{"compound": "ordered Zr0.5Ti0.5CoBi", "space_group": "#115", "method": "LDA", "bulk elastic modulus [GPa]": 144}